Calculated properties

1. cyclo-C(CH3)(O)CHCHCHCH adsorbed on Rh(211): rev-vdW-DF2 d_min(O–Rh), adsorbate O to surface Rh 2.04 Å, d_min(C–Rh), adsorbate C to surface Rh 2.14 Å, r_max(C–C), adsorbate-internal bonds 1.54 Å, d(C–O) in the adsorbate 1.46 Å